DFT (r2SCAN) predicts that ZrTa₂N [P4/nmm] (remark: metallic, and in good metals electrons carry most of the heat) has an electronic heat conductivity λe at 300 K by the Wiedemann–Franz–Lorenz law of 22 W m-1 K-1, a ratio of bulk to shear moduli (K/G) of 2.66, a longitudinal sound velocity of 5.07 km/s, a transverse sound velocity of 2.54 km/s, a mean acoustic wave velocity of 2.85 km/s, a Debye characteristic temperature of 341 K and a κ_min of 0.91 W m-1 K-1.